DFT results

PBEsol ΔSCF on r2SCAN+rVV10 geometries run on bare Cu(100), N atom (bonded to N and O, and to Cu of the surface) of intact adsorbed N2O, coverage 0.99 per nm² (remark: not checked against measurements; at best metastable, as a reacted form is lower) finished: core-level N 1s binding-energy shift (relative to N bonded to N and O in gaseous N2O, after adding the adsorbate-free surface's work function) = -7.75 eV
r2SCAN ΔSCF on r2SCAN+rVV10 geometries run on F-terminated amorphous HfO2 (6.7 F nm⁻²), N atom (bonded to 3 H, and to Hf of the surface; donating an H bond to F) of intact adsorbed NH3, adsorbed at a surface density of 0.84 × 10¹⁴ per cm² (remark: not checked against measurements; one small patch, and a learned potential made the glass; the surface is metastable, as it has a lower form; a bond of the surface opens) finished: shift in N 1s core ionisation energy relative to nitrogen attached to 3 H in NH3 gas = 0.87 eV, N 1s BE shift, initial-state part (reference: N bonded to 3 H in gas-phase NH3) = 2.47 eV, screening term in ΔEB(N 1s) relative to N bound to 3 H in NH3(g) = -1.60 eV
PBEsol ΔSCF on HSE06 geometries run on pseudomorphic Al0.25Ga0.75N on GaN(0001), N atom (bonded to 4 Ga at 1.93 to 1.97 Å; 3.2 Å from the defect's centre; 6.1 Å into the GaN from the interface at the N face (000-1) of GaN) at an N vacancy (charge +1; 6.2 Å into the GaN from the interface at the N face (000-1) of GaN) in a stack (remark: atoms' shifts narrowly missed their lab check; one small model of the interface; the alloy is an ordered stand-in) finished: N 1s core-level shift (CLS) from the mean binding energy inside the GaN in the absence of the defect = 0.36 eV, initial-state component of the N 1s binding-energy shift, referenced to the average peak position inside the pristine GaN = 0.45 eV, screening contribution to the N 1s core-level shift, referenced to the average inside the GaN without the defect = -0.09 eV
HSE06 ΔSCF on r2SCAN+rVV10 geometries run on (-111)-oriented monoclinic ZrO2 after surface hydroxylation (4.5 × 10¹⁴ OH/cm² in bridging sites), N atom (in C6H16HfN2; bonded to 2 C and Hf, and to Zr of the surface) of the adsorbed product of the step O-H* + O-Hf(NEtMe)3* → (O)2Hf(NEtMe)2* + HNEtMe (earlier: Hf(NEtMe)4 binds at O-H and loses NEtMe as HNEtMe), adsorbed at a surface density of 0.75 × 10¹⁴ per cm² (remark: not checked against measurements; the product may have lower forms) finished: N 1s CLS (reference: N bound to 2 C and 1 Hf in gas-phase TEMAHf) = -0.28 eV
HSE06 ΔSCF on r2SCAN+rVV10 geometries run on hydroxylated anatase TiO2(001), with 4.7 terminal OH per nm², N atom (bonded to 2 H and C, and to Ti of the surface) of intact adsorbed aniline, coverage 0.78 per nm² (remark: not checked against measurements; the real surface's full reconstruction is left out) finished: N 1s XPS chemical shift vs. N bonded to 2 H and C in gas-phase aniline (C6H5NH2) = 0.48 eV
HSE06 ΔSCF on r2SCAN+rVV10 geometries run on hydroxylated α-Al2O3(0001), with 5.1 terminal OH and 5.1 bridging OH per nm², N atom (bonded to 2 H and C, and to Al of the surface; donating an H bond to O) of intact adsorbed aniline, coverage 0.73 per nm² (remark: not checked against measurements; at best metastable, as a reacted form is lower; a bond of the surface opens) finished: N 1s XPS chemical shift vs. N bonded to 2 H and C in gas-phase aniline (C6H5NH2) = 1.41 eV
HSE06 ΔSCF on r2SCAN+rVV10 geometries run on amorphous SiO2 with 4.1 OH groups/nm², N atom (bonded to O and Si of the surface; accepting an H bond from O) of adsorbed atomic N, adsorbed at a surface density of 0.69 × 10¹⁴ per cm² (remark: not checked against measurements; one small patch, and a learned potential made the glass; the surface is metastable, as it has a lower form; a bond of the surface opens; less sure, as electrons probably drifted into a level that the hole pulls down; about the mean of a spin-split line) finished: shift in N 1s core ionisation energy relative to nitrogen attached to 3 H in NH3 gas = 0.54 eV
r2SCAN ΔSCF run on wurtzite gallium mononitride, nearest-neighbor Li(i)–Mg(Ga) pair, charge 0, atom: N with 1 Li at 1.94 Å, 3 Ga at 1.94 to 1.95 Å and 1 Mg at 2.11 Å, 1.9 Å from the defect (remark: such values missed their lab check) finished: N 1s core-level shift relative to the perfect crystal = -0.33 eV, initial-state N 1s binding-energy shift with respect to the pristine crystal = -0.41 eV, core-hole screening component of the nitrogen 1s XPS chemical shift vs. the defect-free crystal = 0.08 eV